Computed values

r²SCAN+rVV10 gives P63/mmc MnSb(10-10) on P-421c Pd4Se(100) (remark: the work of separation and contact potential missed their lab checks) a work function difference (MnSb minus Pd4Se) of -0.33 eV. r²SCAN+rVV10 predicts that cubic TaN(100)/NiSi(111) (remark: the work of separation and contact potential missed their lab checks) has a work function difference (TaN minus NiSi) of -1.77 eV. r²SCAN+rVV10 predicts that SrPd2(100)/ZrSi2(010) (remark: the work of separation and contact potential missed their lab checks) has a work function difference (SrPd2 minus ZrSi2) of -1.28 eV. r²SCAN+rVV10 gives AuSn4(010)/YPt3(100) (remark: the work of separation and contact potential missed their lab checks) a work function difference (AuSn4 minus YPt3) of -0.88 eV. r²SCAN+rVV10 gives Bi2Ru2O7(100)/LuRh2(100) a work function difference (Bi2Ru2O7 minus LuRh2) of 1.35 eV. r²SCAN+rVV10 predicts that LaNi2(111)/TaNi3(100) has a work function difference (LaNi2 minus TaNi3) of -1.78 eV. r²SCAN+rVV10 predicts that TaO2(100)/β-W(110) (remark: the work of separation and contact potential missed their lab checks) has a work function difference (TaO2 minus W) of 0.35 eV.